Calculations on the Sn_In defect in monoclinic InCdAgS₃ (Cm) (at the defect's most favorable μ limit) with r2SCAN+rVV10 with HSE06 band edges (remark: further charges may be stable) yield a defect formation energy of the +1 charge state for EF at the valence band edge of -0.15 eV and a defect formation energy of the -1 charge state for EF at the valence band edge of 2.43 eV.

With r2SCAN with HSE06 band edges, we obtain for N on S's site in Mg6SeS5 (C2/m) (site 4g at 0 0.33 0) a spectral width of the emission at T = 300 K (e⁻ capture, initial q = 0) of 0.55 eV.

With r2SCAN with HSE06 band edges, we obtain for the Li_Ca defect in orthorhombic HfCa₂O₄ (Pbam) (at the defect's most favorable μ limit) a defect formation energy of the +1 charge state for EF at the valence band edge of 1.62 eV, a defect formation energy of the 0 charge state for EF at the valence band edge of 1.95 eV and a defect formation energy of the -1 charge state for EF at the valence band edge of 2.92 eV.

With r2SCAN, we obtain for monoclinic HfMgY₂O₆(111) surface (P2₁/c) (O termination above 2 O, O and O) a surface energy γ of 1.42 J/m2.

Calculations on La on Ca's site in SrCa3Hf4O12 (Pm) (site 1a at 0.48 0 0.51, in the growth that favours it most) with r2SCAN with HSE06 band edges (remark: further charges may be stable) yield a defect formation energy E^f for a mid-gap Fermi level of -1.78 eV.

Calculations on tetragonal ordered MgTe₀.₅S₀.₅(110) surface (I4̄2d) (Mg termination above TeS) with r2SCAN+rVV10 yield a displacement of surface magnesium atoms away from the middle of the slab of -0.48 Å.

With r2SCAN, we obtain for PtAu (P-3m1) a D(EF) with spin-orbit interaction of 0.66 per eV per atom.

Calculations on the (10-1) surface of SrVF6 (P-1) (ending in F over F and F) with r2SCAN+U yield a local magnetic moment of the topmost V atoms of 0.76 Bohr magnetons.